Computed values

HSE run on monoclinic HfO2, vacancy on the oxygen sublattice (V_O), O site with 4 Hf ligands, mean bond length 2.20 Å, net spin moment 1 μB when the charge is -1 and 2 μB when it is -2 (remark: the spin is unsure; such energies were too low in their lab check) finished: E_opt (vertical), electron photoionization to the conduction band from charge -2 = 0.77 eV